{"formula": "bare Rh(111)", "case": "surface Rh atom (bonded to 9 Rh, and to Cl and W of the adsorbate; 0.2 Å above the adsorbate-free surface's top heavy atom) beside intact adsorbed WOCl4, coverage 1.01 per nm²", "xc": "PBEsol ΔSCF on r²SCAN+rVV10 geometries", "remark": "its lab check passed, but had no case like this; partly dissociated, with a bond stretched by over 18%; at best metastable, as a reacted form is lower", "Rh 3d5/2 binding energy (referenced to the Fermi level, calibrated to one measured line) [eV]": 307.04, "Rh 3d5/2 BE shift from the substrate signal [eV]": -0.18}